Simulation summary

| Formula | Case | Theory | Remark | Result |
|---|---|---|---|---|
| free-standing HfO2 slab (parent phase: polar orthorhombic Pca21, orientation: (010), cation layers: 8) | polar c axis, optimized in-plane lattice constants, as-cut surface areas used, unpassivated | r²SCAN+rVV10 | not checked against measurements | average metal–oxygen bond distance for surface O bonded to 2 cations 1.98 angstrom; average Bader charge of surface O_2c -1.23 e; average metal–oxygen bond distance for surface O bonded to 4 cations 2.21 angstrom; average Bader charge of surface O_4c -1.37 e |
| free-standing Hf0.5Zr0.5O2 slab (parent phase: monoclinic P21/c, orientation: (-111), cation layers: 8) | alternating planes of hafnium and zirconium, lateral lattice allowed to relax, areas as originally cut, pristine surfaces | r²SCAN+rVV10 | not checked against measurements | mean cation–O bond length for 2-coordinate O on the lower-vacuum-level side 1.97 angstrom; average Bader charge of O bonded to 2 cations at the surface with the lower vacuum level -1.20 e; mean cation–O bond length for 3-coordinate O on the lower-vacuum-level side 2.14 angstrom; average Bader charge of O bonded to 3 cations at the surface with the lower vacuum level -1.33 e; mean cation–O bond length for 4-coordinate O on the lower-vacuum-level side 2.19 angstrom; average Bader charge of O bonded to 4 cations at the surface with the lower vacuum level -1.36 e |